Computed values

compound	symmetry	system	functional	remark	result
ZrSSe	-	nanosheet, +0.5% equibiaxial in-plane strain	GFN1-xTB (tight binding)	-	E_strained − E_unstrained 0.427 meV atom⁻¹; average in-plane stress σ2D (+ tensile, − compressive) 0.319 N/m
Sn4S5Se3	Cm	-3% biaxial strain in the (001) plane, other dimensions held	GGA-PBEsol	-	E_strained − E_unstrained 15.00 meV atom⁻¹; mean in-plane normal stress in the tension-positive convention -3.473 GPa
YSc2InN4	I-4m2	-1% uniaxial strain along [001]	MACE-MPA-0 (machine-learned potential)	-	E_strained − E_unstrained 1.030 meV atom⁻¹; uniaxial stress (+ tensile, − compressive) -2.639 GPa
CdHgSeTe	Pmm2, #25	ε_biax = -2% in the (001) plane	r²SCAN+rVV10	-	E_strained − E_unstrained 3.203 meV atom⁻¹; mean in-plane normal stress in the tension-positive convention -0.804 GPa
GdScO3	Pnma, #62	+1.5% uniaxial strain parallel to [100]	PET-OMat-S (machine-learned potential)	-	E_strained − E_unstrained 1.995 meV atom⁻¹; uniaxial stress (+ tensile, − compressive) 3.161 GPa
SiSe2	Ibam, #72	ε_biax = +1.5% in the (100) plane	PBE+D3	-	E_strained − E_unstrained 1.654 meV atom⁻¹; mean in-plane normal stress in the tension-positive convention 0.768 GPa
Pt3Pd	Cmmm	-0.5% uniaxial strain along [100]	CHGNet 0.3.0 (machine-learned potential)	-	E_strained − E_unstrained 0.110 meV atom⁻¹; uniaxial stress (+ tensile, − compressive) -0.442 GPa
ZrWSn2Se4S4	C2/m, #12	ε_biax = +1.5% in the (100) plane	MACE-MPA-0 (machine-learned potential)	-	E_strained − E_unstrained 2.432 meV atom⁻¹; mean in-plane normal stress in the tension-positive convention 1.001 GPa
Sn3GeSi2N8	Pm, #6	ε_biax = -2% in the (001) plane	PET-MAD-S 1.6 (machine-learned potential)	-	E_strained − E_unstrained 8.880 meV atom⁻¹; mean in-plane normal stress in the tension-positive convention -5.360 GPa
Cd2SeTe	Cm	-1% biaxial strain in the (001) plane	PET-OMAD-S (machine-learned potential)	-	E_strained − E_unstrained 1.483 meV atom⁻¹; mean in-plane normal stress in the tension-positive convention -0.780 GPa
Bi4AsO4I	C2/m	+1.5% uniaxial strain along [100]	PBEsol+D3(BJ)	-	E_strained − E_unstrained 1.287 meV atom⁻¹; uniaxial stress (+ tensile, − compressive) 1.425 GPa
Ga2AlN3	Cm, #8	ε_biax = -1.5% in the (100) plane	PET-OMAD-S (machine-learned potential)	-	E_strained − E_unstrained 5.411 meV atom⁻¹; mean in-plane normal stress in the tension-positive convention -5.278 GPa
Al4P3As	R3m, #160	+0.5% uniaxial strain parallel to [11-20]	PET-OMAD-S+D3(BJ) (machine-learned potential)	-	E_strained − E_unstrained 0.154 meV atom⁻¹; uniaxial stress (+ tensile, − compressive) 0.513 GPa
Mo4Se7S	-	nanosheet, +2% equibiaxial in-plane strain	CHGNet 0.3.0 (machine-learned potential)	-	E_strained − E_unstrained 9.485 meV atom⁻¹; average in-plane stress σ2D (+ tensile, − compressive) 2.293 N/m
cubic LaAlO3	-	ε_biax = -1.5% in the (001) plane	PET-OMAD-S (machine-learned potential)	-	E_strained − E_unstrained 5.716 meV atom⁻¹; mean in-plane normal stress in the tension-positive convention -5.873 GPa
Ge2SbAuTe5	P3m1, #156	ε_biax = -1% in the (0001) plane	PET-OMat-S (machine-learned potential)	-	E_strained − E_unstrained 0.927 meV atom⁻¹; mean in-plane normal stress in the tension-positive convention -0.511 GPa
NiAs-type NiTe	-	ε_biax = -0.5% in the (0001) plane	MACE-MPA-0 (machine-learned potential)	-	E_strained − E_unstrained 0.491 meV atom⁻¹; mean in-plane normal stress in the tension-positive convention -0.841 GPa
anatase TiO2	-	[110], [001] shear strain component = +4.5%	PET-MAD-S 1.6 (machine-learned potential)	-	E_strained − E_unstrained 2.808 meV atom⁻¹; σ_shear 1.901 GPa
Nb3Ir	Pm-3n	+2.4% biaxial strain in the (001) plane, other dimensions held	GGA-PBEsol	-	E_strained − E_unstrained 31.03 meV atom⁻¹; mean in-plane normal stress in the tension-positive convention 12.40 GPa
WMoAl10	P312, #149	ε_biax = +1% in the (0001) plane	MACE-MPA-0 (machine-learned potential)	-	E_strained − E_unstrained 2.510 meV atom⁻¹; mean in-plane normal stress in the tension-positive convention 2.591 GPa
GeSi5N8	I-4, #82	(110) biaxial strain, ε∥ = +3%, ε⊥ = 0	PET-OMAD-S+D3(BJ) (machine-learned potential)	-	E_strained − E_unstrained 31.33 meV atom⁻¹; mean in-plane normal stress in the tension-positive convention 16.12 GPa
La2MgIn9	P-3m1, #164	ε_biax = +3% in the (0001) plane	GGA-PBE	doubtful	E_strained − E_unstrained 14.19 meV atom⁻¹
sylvanite (AuAgTe4)	-	+1.5% uniaxial strain parallel to [010]	PET-OMAD-S+D3(BJ) (machine-learned potential)	doubtful: it relaxed to a cell whose proportions differ from the given one's by over 8%	E_strained − E_unstrained 0.733 meV atom⁻¹; uniaxial stress (+ tensile, − compressive) 0.678 GPa
wurtzite InN	-	ε_biax = +1% in the (11-20) plane	GGA-PBEsol	-	E_strained − E_unstrained 1.954 meV atom⁻¹; mean in-plane normal stress in the tension-positive convention 2.182 GPa
rutile SnO2	-	ε_biax = +1.6% in the (001) plane	MACE-MPA-0 (machine-learned potential)	-	E_strained − E_unstrained 5.102 meV atom⁻¹; mean in-plane normal stress in the tension-positive convention 3.990 GPa
hexagonal ReB2	-	+1% uniaxial strain parallel to [1-100]	PET-OMat-S (machine-learned potential)	-	E_strained − E_unstrained 1.834 meV atom⁻¹; uniaxial stress (+ tensile, − compressive) 6.493 GPa
rock-salt AgCl	Fm-3m	-3% biaxial strain in the (110) plane	GGA-PBE	-	E_strained − E_unstrained 4.208 meV atom⁻¹; mean in-plane normal stress in the tension-positive convention -0.982 GPa
GeSi5	P3m1	-1% biaxial strain in the (0001) plane	PET-OMAD-S (machine-learned potential)	-	E_strained − E_unstrained 2.453 meV atom⁻¹; mean in-plane normal stress in the tension-positive convention -1.976 GPa
WCoGe	P-62m	-3% biaxial strain in the (10-10) plane, other dimensions held	PET-OMat-S (machine-learned potential)	-	E_strained − E_unstrained 43.56 meV atom⁻¹; mean in-plane normal stress in the tension-positive convention -18.60 GPa
In2Ga3AlAs6	P3m1, #156	ε_biax = -0.5% in the (0001) plane	LDA	-	E_strained − E_unstrained 0.540 meV atom⁻¹; mean in-plane normal stress in the tension-positive convention -0.737 GPa
Sn3SeTe2	P-3m1, #164	ε_biax = -0.75% in the (0001) plane	PET-OMAD-S (machine-learned potential)	-	E_strained − E_unstrained 0.487 meV atom⁻¹; mean in-plane normal stress in the tension-positive convention -0.357 GPa
NbVGa6	C2/m, #12	[100], [010] shear strain component = +4.5%	MACE-MPA-0 (machine-learned potential)	-	E_strained − E_unstrained 7.616 meV atom⁻¹; σ_shear 3.523 GPa